First-principles data

calcium cerium plutonium nitride (Ca3Ce2PuN6) (space group No. 12) was studied in r2SCAN meta-GGA, where its energy above hull equals 0.0 meV/atom, its cohesive energy equals 5.34 eV/atom, its density equals 6.51 g/cm³ and its formation energy with spin-orbit coupling equals -1.510 eV/atom.

zirconium cobalt boride (Zr2CoB6) (space group No. 55) was studied in r2SCAN meta-GGA, where its nearest neighbours (B–B) equals 1.69 Å, its nearest neighbours (Co–B) equals 2.24 Å and its nearest neighbours (Zr–B) equals 2.46 Å.

Y3Au2Ga4 intermetallic (space group No. 12) was studied in r2SCAN meta-GGA, where its absorption of a small sphere in water (400 to 700 nm) equals 17 μm²/μm³ and its absorption of a small sphere in water (700 to 1350 nm) equals 4.3 μm²/μm³.

rubidium chromium fluoride (Rb3CrF7) (space group No. 127) was studied in HSE06 hybrid DFT, where its theoretical band gap equals 2.66 eV.

Within r2SCAN meta-GGA, Pd7Sn3 intermetallic (space group No. 12) is found to have a colour CIELAB (L*) of 81, a colour CIELAB (a*) of 1, a colour CIELAB (b*) of 6 and a colour CIELAB (C*) of 6.

Within r2SCAN+rVV10, cesium thallium silver bromide (Cs2TlAg2Br7) (space group No. 139) is found to have an electrons per atom (filled shells, Cs 5p) of 6.0, a band centre from the Fermi level (filled shells, Cs 5p) of -7.26 eV, an electrons per atom (filled shells, Tl 6s) of 2.0, a band centre from the Fermi level (filled shells, Tl 6s) of -3.88 eV, an electrons per atom (filled shells, Tl 6p) of 0.7 and an electrons per atom (filled shells, Ag 4d) of 9.6.

ordered ScGa0.5Al0.5 (space group No. 51) was studied in r2SCAN meta-GGA, where its permittivity at 633 nm (ε1) equals -2.4 and its permittivity at 633 nm (ε2) equals 29.

Sc2SiSb (space group No. 63) was studied in r2SCAN meta-GGA, where its interband ε2 (0.5 eV) equals 37, its interband ε2 (0.75 eV) equals 27, its interband ε2 (1 eV) equals 25, its interband ε2 (1.25 eV) equals 18, its interband ε2 (1.5 eV) equals 15 and its interband ε2 (2 eV) equals 16.